| crystal | space group | system | theory | work function [eV] |
|---|---|---|---|---|
| ScGe (scandium germanide) | I4₁/amd | (101) surface plane, 7.6 Å thick film | r2SCAN+SOC | 2.79 |